Computed values

U3Ir3Sb4 [#220] by DFT (PBE) → maximum magnetic moment on an individual atom 1.62 Bohr magnetons, μ0M 0.07 T, absolute spin polarisation at the Fermi level 28 %, energy of the lowest non-ferromagnetic order relative to the ferromagnetic state -9 meV per magnetic atom
FeO2 (iron dioxide) [#136] by DFT (r2SCAN) → maximum magnetic moment on an individual atom 2.93 Bohr magnetons, μ0M 0.00 T
Sr2NiOsO6 [I4/m] by DFT (r2SCAN) → maximum magnetic moment on an individual atom 1.71 Bohr magnetons, μ0M 0.39 T, absolute spin polarisation at the Fermi level 100 %
Ti2NbGa [#216] by DFT (PBE) → maximum magnetic moment on an individual atom 0.87 Bohr magnetons, μ0M 0.29 T, absolute spin polarisation at the Fermi level 18 %, energy of the lowest non-ferromagnetic order relative to the ferromagnetic state 30 meV per magnetic atom
ZrMnBe [Imma] by r2SCAN+rVV10 → maximum magnetic moment on an individual atom 3.31 Bohr magnetons, μ0M 0.00 T, absolute spin polarisation at the Fermi level 0.0 %, energy of the lowest non-ferromagnetic order relative to the ferromagnetic state -51 meV per magnetic atom
TaMnSi [#62] by DFT (r2SCAN) → maximum magnetic moment on an individual atom 2.24 Bohr magnetons, μ0M 0.58 T, absolute spin polarisation at the Fermi level 31 %, energy of the lowest non-ferromagnetic order relative to the ferromagnetic state 41.4 meV per magnetic atom
Sr2MnTeO6 [P21/c] by hybrid DFT (HSE06) → maximum magnetic moment on an individual atom 4.22 Bohr magnetons, μ0M 0.00 T, energy of the lowest non-ferromagnetic order relative to the ferromagnetic state -20 meV per magnetic atom
Gd2LuPt2 [#127] by DFT (r2SCAN) → maximum magnetic moment on an individual atom 7.13 Bohr magnetons, μ0M 0.00 T, absolute spin polarisation at the Fermi level 0.0 %, energy of the lowest non-ferromagnetic order relative to the ferromagnetic state -27 meV per magnetic atom
double perovskite Sr2CeIrO6 by DFT (PBE) → maximum magnetic moment on an individual atom 0.46 Bohr magnetons, μ0M 0.08 T, absolute spin polarisation at the Fermi level 81 %, energy of the lowest non-ferromagnetic order relative to the ferromagnetic state 5 meV per magnetic atom
Tl2Mn(PO4)2(OH)2 [P21/c] by r2SCAN+U (remark: the magnetic order is undecided) → maximum magnetic moment on an individual atom 4.25 Bohr magnetons, μ0M 0.00 T, energy of the lowest non-ferromagnetic order relative to the ferromagnetic state -1 meV per magnetic atom
Na4Mn3H2S6 [#8] by DFT (r2SCAN) → maximum magnetic moment on an individual atom 4.08 Bohr magnetons, μ0M 0.18 T, energy of the lowest non-ferromagnetic order relative to the ferromagnetic state -366 meV per magnetic atom
SrLaCoFeO6 [#11] by r2SCAN+U → maximum magnetic moment on an individual atom 3.72 Bohr magnetons, μ0M 0.61 T, energy of the lowest non-ferromagnetic order relative to the ferromagnetic state 21 meV per magnetic atom